{"formula": "FeB-type hafnium monosilicide", "sg": "Pnma", "case": "(010) facet, film thickness 7.6 Å", "xc": "PBE", "calculated band-gap energy [eV]": 0.00}
{"formula": "Cd2SbPS6", "sg": "Cm", "case": "isolated sheet, N = 2 layers", "xc": "HSEsol", "calculated band-gap energy [eV]": 2.24}
{"formula": "ordered InP0.5Sb0.5", "sg": "P3m1", "case": "(11-20) facet, film thickness 6.6 Å", "xc": "r2SCAN", "calculated band-gap energy [eV]": 0.89}
{"formula": "CdGeS2", "sg": "Pm", "xc": "HSE06", "calculated band-gap energy [eV]": 0.00}
{"formula": "CaBGeP", "sg": "P4/nmm", "xc": "MS2", "calculated band-gap energy [eV]": 0.00}
{"formula": "HfSnSe4", "sg": "P2/m", "case": "sheet, 3 layers", "xc": "r²SCAN+rVV10", "calculated band-gap energy [eV]": 0.00}
{"formula": "Ca3CdN2I2", "sg": "Cmm2", "xc": "HSE06@PBE", "calculated band-gap energy [eV]": 1.61}